First-principles data

[AFQMC] InSBr [C2/m]: cohesive energy per atom = 3.188 eV atom⁻¹